DFT results

Q: What does a learned potential, quasi-harmonic to first order, on a structure that the potential relaxed and DFT didn't give for Sc6MoO12 (space group R-3)?
A: The average linear thermal expansion coefficient at room temperature (machine-learning potential) is 7.3 ×10⁻⁶ K⁻¹, the mean αL (ML potential, 300–1000 K) is 8.7 ×10⁻⁶ K⁻¹, the average Grüneisen parameter at room temperature from a machine-learning potential is 1.43, the constant-volume temperature derivative of pressure at room temperature from a machine-learned force field is 3.93 MPa/K, the αa(300 K) from a machine-learned interatomic potential is 6.9 ×10⁻⁶ K⁻¹ and the αb (300 K, MLIP) is 6.9 ×10⁻⁶ K⁻¹.

Task: estimate the r2SCAN result for Mn2VO5 (space group Pnma) (remark: the magnetic order is undecided).
Answer: net spin moment 0.12 μ_B/atom